First-principles data

Task: estimate the HSE06 hybrid DFT result for lead replacing gallium (14-fold site) in intermetallic YRuGa<sub>3</sub> (space group Pm-3m) (1 in 18).
Answer: near-Fermi-level density of states (DOS, window half-width ≈ 0.4 eV) 0.308 states/eV per atom